Computed values

* La$_2$Ag$_2$O$_5$ in C2/m, at p = 8 GPa: r2SCAN meta-GGA DOS within ~0.2 eV of E$_F$ 0.261 states/eV per atom
* TaTi$_2$W$_3$ in P4/mmm: DFT (PBEsol) volume per atom 16 Å³ per atom